Calculated properties

* La<sub>2</sub>ScIr<sub>3</sub>Ge<sub>4</sub> (P-4m2): r2SCAN meta-GGA absorption of a small sphere in water (400 to 700 nm) 18 μm²/μm³, absorption of a small sphere in water (700 to 1350 nm) 7.5 μm²/μm³
* Ti<sub>8</sub>RhPd<sub>3</sub> (P4/mmm): r2SCAN meta-GGA absorption of a small sphere in water (400 to 700 nm) 15 μm²/μm³, absorption of a small sphere in water (700 to 1350 nm) 3.9 μm²/μm³
* MoNi2Rh (I-4m2): r2SCAN meta-GGA absorption of a small sphere in water (400 to 700 nm) 5.9 μm²/μm³, absorption of a small sphere in water (700 to 1350 nm) 2.6 μm²/μm³
* Fe<sub>3</sub>Rh<sub>2</sub> (P4/mmm): r2SCAN meta-GGA absorption of a small sphere in water (400 to 700 nm) 9.9 μm²/μm³, absorption of a small sphere in water (700 to 1350 nm) 5.1 μm²/μm³
* V<sub>2</sub>CrNiIr<sub>2</sub>Al<sub>2</sub> (P-4m2): r2SCAN meta-GGA absorption of a small sphere in water (400 to 700 nm) 8.7 μm²/μm³, absorption of a small sphere in water (700 to 1350 nm) 4.9 μm²/μm³
* Ba<sub>2</sub>Pd<sub>4</sub>PtSb<sub>3</sub> (P-4m2): r2SCAN meta-GGA absorption of a small sphere in water (400 to 700 nm) 26 μm²/μm³, absorption of a small sphere in water (700 to 1350 nm) 8.8 μm²/μm³
* Mn2Ni3P (R-3m): r2SCAN meta-GGA absorption of a small sphere in water (400 to 700 nm) 14 μm²/μm³, absorption of a small sphere in water (700 to 1350 nm) 4.4 μm²/μm³
* CsRb2HfBr8 (P2/m): r2SCAN+rVV10 absorption of a small sphere in water (400 to 700 nm) 0.45 μm²/μm³, absorption of a small sphere in water (700 to 1350 nm) 14 μm²/μm³